DFT results

TlGaSSe (space group R3m) / PBE / volume: 24.2 Å³/atom
ScGa3Al2N6 (space group P3m1) / PBEsol / volume: 11.5 Å³/atom